First-principles data

PBEsol run on GaAl2As3 (P3m1) finished: polycrystalline shear modulus in the Voigt-Reuss-Hill approximation = 39.05 GPa, modulus of elasticity (Hill average) = 99.18 GPa, elastic modulus C11 = 129.4 GPa, elastic modulus C12 = 49.57 GPa, elastic modulus C13 = 34.83 GPa
PET-OMat-S (machine-learned potential) run on AlPt4Nb2Ti (R-3m) finished: average volume per atom = 16.4 Å³/atom
PBEsol run on ordered Rb0.5K0.5N3 (I422) finished: εs = 6.1
GW (G0W0 from HSE06) run on Na2Se5 (C2/m) finished: calculated Eg^dir = 1.938 eV, median optical transition energy = 3.821 eV